First-principles data

## Nb₂AsP in Cc
DFT (r2SCAN) results
shortest Nb–neighbor distance in the first coordination shell: 2.536 angstrom
distance from Nb to its farthest first-shell neighbor: 2.637 angstrom

## HZO in P4̄m2
DFT (r2SCAN) results
formation energy: -3.83 eV per atom

## FeNi3B2 in Fmm2
DFT (PBEsol) results
density of states within about 0.2 eV of the Fermi energy: 0.810 states/eV per atom
spin polarisation of the electronic states near the Fermi level: -28.90 %
largest local spin magnetic moment μ_spin: 1.826 Bohr magnetons

## RuAl₅ in Amm2
DFT-LDA results
density of states within about 0.2 eV of the Fermi energy: 0.377 states/eV per atom

## C49 titanium disilicide, +0.75% uniaxial strain parallel to [010]
DFT-LDA results
density of states within about 0.2 eV of the Fermi energy: 0.260 states/eV per atom

## Ni₂VP₂O₉ in I4cm
DFT (r2SCAN) results
largest local spin magnetic moment μ_spin: 1.720 Bohr magnetons

## Al3NP2 in P3m1, -1.5% biaxial strain in the (0001) plane
DFT (PBE) results
E_strain: 4.922 meV atom⁻¹
⟨σ_∥⟩ (tension positive): -3.039 GPa

## Ta₃Ge in Pm3̄m
DFT (PBEsol) results
remark: doubtful
avg. Fermi velocity v_F: 3.328 10⁵ m/s

## Mg₂CdZn₃O₆ in P3m1
DFT (PBE) results
computed VBM–CBM gap: 0.47 eV

## Ta2PSbS2 in Cm
AM05 results
V/N: 18.6 Å³/atom

## Fe₅Co₂MnNi₂ in P4/mmm, -3% uniaxial strain parallel to [100]
DFT (PBEsol) results
magnetic moment per atom: 1.87 μ_B/atom

## ZnGeCS in Pmm2
PET-MAD-S 1.6 (machine-learned potential) results
lowest zone-centre optic mode frequency (negative when imaginary): 132.2 1/cm